{"formula": "bare W(110) surface", "case": "full inhibitor layer of bis(dimethylamino)dimethylsilane (bound by SiMe2(NMe2)2 → SiC4H12N* + C2H6N*), 1.3 molecules per nm² in a 1.48 nm² surface cell", "xc": "r2SCAN+rVV10", "electronic work function (eWF) [eV]": 3.09}
{"formula": "pseudomorphic Zn on Ru(0001)", "case": "1 monolayer", "xc": "r2SCAN+rVV10", "electronic work function (EWF) [eV]": 4.69, "minimum first-layer–substrate Ru distance [Å]": 2.67, "Bader charge per atom in the first layer [e]": 0.10, "unsigned Hirshfeld spin moment per atom in the outermost layer [μB]": 0.00}
{"formula": "Ru adatom on freestanding perfect graphene, biaxially stretched by 4%", "case": "adsorption minimum, periodically repeated 72-atom sheet", "xc": "r2SCAN+rVV10", "Φ (atom side) [eV]": 4.15}
{"formula": "an adlayer of PF3 on Si-terminated CoSi2(111)", "case": "1.12 nm² cell", "xc": "rev-vdW-DF2", "work function at a coverage of 0.9 per nm² [eV]": 5.24, "Bader net charge per adsorbed species (mean) at 0.9/nm² [e]": -0.12, "work function at a coverage of 1.8 per nm² [eV]": 5.28, "Bader net charge per adsorbed species (mean) at 1.8/nm² [e]": -0.11, "work function at a coverage of 2.7 per nm² [eV]": 5.29, "Bader net charge per adsorbed species (mean) at 2.7/nm² [e]": -0.10}
{"formula": "a rearranged form of bare C54-TiSi2(001)", "case": "1.57 nm² cell", "xc": "RPBE//r2SCAN+rVV10", "vacuum level relative to the Fermi level [eV]": 4.30}
{"formula": "Ni lattice-matched in-plane to an Mo(110) substrate", "case": "coverage of 1 monolayer", "xc": "r2SCAN+rVV10", "electronic work function (EWF) [eV]": 4.37, "minimum first-layer–substrate Mo distance [Å]": 2.42, "Bader charge per atom in the first layer [e]": -0.27, "unsigned Hirshfeld spin moment per atom in the outermost layer [μB]": 0.00, "d-band centre of the outermost atomic layer, referenced to the Fermi energy [eV]": -1.45}
{"formula": "Mo(110) with 10.7 × 10¹⁴ F atoms/cm² adsorbed onto its 0.5 ML (2×1) phase of threefold-hollow O", "case": "1.12 nm² supercell", "xc": "RPBE//r2SCAN+rVV10", "remark": "a rebuilt layer, which a real surface needn't reach; r2SCAN+rVV10 missed its lab check on level shifts", "vacuum level relative to the Fermi level [eV]": 5.77, "work-function difference, modified minus unmodified surface [eV]": 0.88}
{"formula": "Pt(110) surface carrying 18.4 adsorbed chlorine atoms per nm², with no termination before adsorption", "case": "0.87 nm² supercell", "xc": "rev-vdW-DF2//r2SCAN+rVV10", "remark": "a rebuilt layer, which a real surface needn't reach; its electronic state is in doubt; r2SCAN+rVV10 missed its lab check on level shifts; r2SCAN+rVV10's magnetism here may be an artefact", "vacuum level relative to the Fermi level [eV]": 5.28, "work-function difference, modified minus unmodified surface [eV]": -0.29}
{"formula": "Au lattice-matched in-plane to an Rh(110) substrate", "case": "2-monolayer film", "xc": "r2SCAN+rVV10", "remark": "the slab's magnetism may be an artefact", "electronic work function (EWF) [eV]": 5.06, "minimum first-layer–substrate Rh distance [Å]": 2.81, "Bader charge per atom in the first layer [e]": -0.08, "unsigned Hirshfeld spin moment per atom in the outermost layer [μB]": 0.00, "d-band centre of the outermost atomic layer, referenced to the Fermi energy [eV]": -3.51}
{"formula": "nickel disilicide", "sg": "Fm-3m, no. 225", "case": "freestanding 4.04-nm-thick (111)-oriented thin film, 39-atomic-layer slab, Si-terminated on both sides, unrelaxed spacing of 0.78 Å to the subsurface Ni layer", "xc": "RPBE on rescaled r2SCAN geometries", "remark": "this method missed its lab check on elements' work functions", "workfunction ϕ [eV]": 4.49}
{"formula": "V lattice-matched in-plane to an Os(0001) substrate", "case": "coverage of 1 monolayer", "xc": "r2SCAN+rVV10", "electronic work function (EWF) [eV]": 4.54, "minimum first-layer–substrate Os distance [Å]": 2.60, "Bader charge per atom in the first layer [e]": 0.46, "unsigned Hirshfeld spin moment per atom in the outermost layer [μB]": 1.87, "d-band centre of the outermost atomic layer, referenced to the Fermi energy [eV]": 0.49}
{"formula": "ruthenium", "sg": "P63/mmc, no. 194", "case": "freestanding 3.05-nm-thick (10-10)-oriented thin film, 26 atomic planes, both surfaces ending in Ru 0.78 Å above the adjacent plane as cut", "xc": "PBEsol on rescaled r2SCAN geometries", "remark": "this method missed its lab check on elements' work functions", "workfunction ϕ [eV]": 4.90}
{"formula": "Si-terminated TiSi(210) (lattice parameters b < c < a) covered with atomic bromine", "case": "supercell area of 0.97 nm²", "xc": "rev-vdW-DF2", "work function at a coverage of 1.0 per nm² [eV]": 5.05, "Bader net charge per adsorbed species (mean) at 1.0/nm² [e]": -0.53, "work function at a coverage of 2.1 per nm² [eV]": 5.35, "Bader net charge per adsorbed species (mean) at 2.1/nm² [e]": -0.50, "work function at a coverage of 4.1 per nm² [eV]": 5.79, "Bader net charge per adsorbed species (mean) at 4.1/nm² [e]": -0.48}
{"formula": "an adlayer of CH3C on Si/Ti-terminated Ti5Si3(0001)", "case": "1.44 nm² cell", "xc": "rev-vdW-DF2", "remark": "at best metastable in rev-vdW-DF2; a forced packing, past saturation; the program warned about an electronic state", "work function at a coverage of 9.7 per nm² [eV]": 3.46, "Bader net charge per adsorbed species (mean) at 9.7/nm² [e]": -1.44}
{"formula": "clean (100)-oriented TiN surface", "case": "inhibitor layer of butyl(dimethylamino)dimethylsilane (bound by SiMe2(nBu)(NMe2) → SiC8H20N* + ½ H2), 0.6 molecules per nm² in a 1.78 nm² surface cell", "xc": "r2SCAN+rVV10", "remark": "this layer may not form", "electronic work function (eWF) [eV]": 2.67}
{"formula": "Re lattice-matched in-plane to an Cu(111) substrate", "case": "2-monolayer film", "xc": "r2SCAN+rVV10", "electronic work function (EWF) [eV]": 5.25, "minimum first-layer–substrate Cu distance [Å]": 2.71, "Bader charge per atom in the first layer [e]": 0.05, "unsigned Hirshfeld spin moment per atom in the outermost layer [μB]": 0.00, "d-band centre of the outermost atomic layer, referenced to the Fermi energy [eV]": -1.19}
{"formula": "CO adlayer on the Ni(111) surface", "case": "supercell area of 0.85 nm²", "xc": "rev-vdW-DF2", "work function at a coverage of 9.4 per nm² [eV]": 7.05, "Bader net charge per adsorbed species (mean) at 9.4/nm² [e]": -0.29, "work function at a coverage of 11.8 per nm² [eV]": 7.17, "Bader net charge per adsorbed species (mean) at 11.8/nm² [e]": -0.27, "work function at a coverage of 14.2 per nm² [eV]": 6.93, "Bader net charge per adsorbed species (mean) at 14.2/nm² [e]": -0.23}
{"formula": "Al(100) surface carrying 9.4 adsorbed hydrogen atoms per nm², with no termination before adsorption", "case": "1.27 nm² supercell", "xc": "rev-vdW-DF2//r2SCAN+rVV10", "remark": "r2SCAN+rVV10 missed its lab check on level shifts", "vacuum level relative to the Fermi level [eV]": 4.36, "work-function difference, modified minus unmodified surface [eV]": -0.08}
{"formula": "pseudomorphic Pb on single-layer MoS2", "case": "2-monolayer film", "xc": "r2SCAN+rVV10", "electronic work function (EWF) [eV]": 3.48, "minimum first-layer–substrate S distance [Å]": 3.62, "Bader charge per atom in the first layer [e]": 0.10, "unsigned Hirshfeld spin moment per atom in the outermost layer [μB]": 0.00}
{"formula": "N-terminated ε-TaN(10-11) with an adsorbed layer of CO", "case": "supercell area of 1.12 nm²", "xc": "rev-vdW-DF2", "work function at a coverage of 7.1 per nm² [eV]": 5.49, "Bader net charge per adsorbed species (mean) at 7.1/nm² [e]": -0.37, "work function at a coverage of 8.9 per nm² [eV]": 5.73, "Bader net charge per adsorbed species (mean) at 8.9/nm² [e]": -0.34, "work function at a coverage of 10.7 per nm² [eV]": 5.87, "Bader net charge per adsorbed species (mean) at 10.7/nm² [e]": -0.32}
{"formula": "pseudomorphic Ta on Pd(110)", "case": "1 monolayer", "xc": "r2SCAN+rVV10", "remark": "the program warned about an electronic state; the slab's magnetism may be an artefact", "electronic work function (EWF) [eV]": 4.06, "minimum first-layer–substrate Pd distance [Å]": 2.58, "Bader charge per atom in the first layer [e]": 0.93, "unsigned Hirshfeld spin moment per atom in the outermost layer [μB]": 0.67, "d-band centre of the outermost atomic layer, referenced to the Fermi energy [eV]": 0.32}
{"formula": "scandium trialuminide", "sg": "Pm-3m, no. 221", "case": "freestanding nanowire (growth direction [111], diameter 0.61 nm), wire stoichiometry Al9Sc3, 12 atoms in the 1D unit cell", "xc": "PBEsol on rescaled r2SCAN geometries", "remark": "this method missed its lab check on elements' work functions", "workfunction ϕ [eV]": 3.89}
{"formula": "cobalt aluminide", "sg": "Pm-3m, no. 221", "case": "freestanding 0.8-nm-thick (110)-oriented thin film, 4 atomic layers thick, top surface covered by an ordered nitrogen overlayer at 8.9 atoms nm⁻²", "xc": "r2SCAN on rescaled PBEsol geometries", "remark": "this method missed its lab check on elements' work functions", "average work function of the top and bottom surfaces [eV]": 5.21}
{"formula": "atomic F adlayer on Si-terminated Mo3Si(110)", "case": "supercell area of 1.35 nm²", "xc": "rev-vdW-DF2", "remark": "the surface itself rearranges; at best metastable in rev-vdW-DF2; may be far too high, as forms that rebuild the surface were set aside", "work function at a coverage of 20.0 per nm² [eV]": 6.54, "Bader net charge per adsorbed species (mean) at 20.0/nm² [e]": -0.82}